Ru2Si, thin film exposing the (010) face, approx. thickness 8 Å, Co instead of the outermost Ru; r2SCAN; density of states within about 0.2 eV of the Fermi level 0.617 states/eV per atom; spin polarisation near the Fermi level -17.41 %; largest spin moment on one atom 1.770 μB
tetragonal AuPdLaGe2 (1 0 0) in P4/nmm, no. 129, d_slab = 6.6 Å; PBEsol; density of states within about 0.2 eV of the Fermi level 0.734 states/eV per atom
orthorhombic SnCa2Ba in Cmcm, no. 63; SOGGA; density of states within about 0.2 eV of the Fermi level 0.601 states/eV per atom
cubic AlFeMnNb in F-43m, no. 216; LDA; density of states within about 0.2 eV of the Fermi level 1.021 states/eV per atom; mean Fermi velocity 2.021 10⁵ m/s; spin polarisation near the Fermi level -59.13 %; largest spin moment on one atom 0.578 μB
hexagonal Pt3V (0001) in P63/mmc, no. 194, d_slab = 8.9 Å; PBEsol; density of states within about 0.2 eV of the Fermi level 0.812 states/eV per atom; spin polarisation near the Fermi level 37.73 %; largest spin moment on one atom 1.105 μB
Ta2W9Mo, (10-10) film, about 8 Å thick ({211} on the underlying cubic axes), with Co for the outermost W; HSE12s; density of states within about 0.2 eV of the Fermi level 0.442 states/eV per atom; spin polarisation near the Fermi level 4.72 %; largest spin moment on one atom 2.453 μB
monoclinic Mo3Ta4 in C2/m, no. 12; LDA; density of states within about 0.2 eV of the Fermi level 0.699 states/eV per atom
Al3Zn, thin film exposing the (110) face, ~8 Å thick ({100} of the parent cubic lattice), outermost Al replaced by Cd; r2SCAN (remark: doubtful); density of states within about 0.2 eV of the Fermi level 0.335 states/eV per atom
tetragonal InNi2Np2 (1 0 0) in P4/mbm, no. 127, d_slab = 10.5 Å; PBEsol (remark: not the ground state); density of states within about 0.2 eV of the Fermi level 3.083 states/eV per atom; spin polarisation near the Fermi level 78.10 %; largest spin moment on one atom 3.510 μB
tetragonal In8Sr (1 0 0) in I4/mmm, no. 139, d_slab = 14.7 Å; r2SCAN (remark: doubtful); density of states within about 0.2 eV of the Fermi level 0.347 states/eV per atom
ReO3 in P6/mmm, (10-10) surface, 15.4 Å film; OFR2; density of states within about 0.2 eV of the Fermi level 0.246 states/eV per atom
hexagonal Al5Ga (11-20) in P-6m2, no. 187, d_slab = 7.1 Å; HISS+SOC (remark: doubtful); density of states within about 0.2 eV of the Fermi level 0.440 states/eV per atom
tetragonal FeNi (1 1 0) in I41/amd, no. 141, d_slab = 9.9 Å; PBEsol; density of states within about 0.2 eV of the Fermi level 1.079 states/eV per atom; spin polarisation near the Fermi level -66.98 %; largest spin moment on one atom 2.958 μB
monoclinic RuPrSi2 in P21/m, no. 11; PBEsol; density of states within about 0.2 eV of the Fermi level 2.109 states/eV per atom; spin polarisation near the Fermi level 78.92 %; largest spin moment on one atom 1.936 μB
tetragonal SnHoMg (1 0 0) in I4/mmm, no. 139, d_slab = 4.4 Å; PBEsol (remark: doubtful); density of states within about 0.2 eV of the Fermi level 2.956 states/eV per atom
hexagonal Sc2N (11-20) in P63mc, no. 186, d_slab = 6.4 Å; HSE06; density of states within about 0.2 eV of the Fermi level 0.772 states/eV per atom
monoclinic Ag2W5 (1 1 0) in C2/m, no. 12, d_slab = 8.7 Å; r²SCAN+SOC; density of states within about 0.2 eV of the Fermi level 0.669 states/eV per atom
Ir6NiGa5, (001) film, about 13 Å thick ({110} on the underlying cubic axes), with In for the outermost Ga; HSE06; density of states within about 0.2 eV of the Fermi level 0.226 states/eV per atom; spin polarisation near the Fermi level 8.78 %; largest spin moment on one atom 1.258 μB
rhombohedral titanium ditelluride (TiTe2) in R-3m, no. 166; LDA; density of states within about 0.2 eV of the Fermi level 0.520 states/eV per atom; mean Fermi velocity 3.947 10⁵ m/s
hexagonal VCo (10-10) in P63/mmc, no. 194, d_slab = 8.1 Å; PBEsol; density of states within about 0.2 eV of the Fermi level 1.440 states/eV per atom; spin polarisation near the Fermi level -3.28 %; largest spin moment on one atom 0.934 μB
tetragonal Al2ZnTi3 (1 0 1) in P4/mmm, no. 123, d_slab = 10.8 Å; vdW-DF-cx; density of states within about 0.2 eV of the Fermi level 1.059 states/eV per atom
hexagonal In2PAs (11-20) in P-6m2, no. 187, d_slab = 5.8 Å; PBEsol (remark: doubtful); density of states within about 0.2 eV of the Fermi level 0.522 states/eV per atom
tetragonal Ni2PdTi2 (1 0 0) in P4/mbm, no. 127, d_slab = 6.7 Å; TM; density of states within about 0.2 eV of the Fermi level 1.000 states/eV per atom
tetragonal Sn2PdMg2 in I41/amd, no. 141; HSE06; density of states within about 0.2 eV of the Fermi level 0.183 states/eV per atom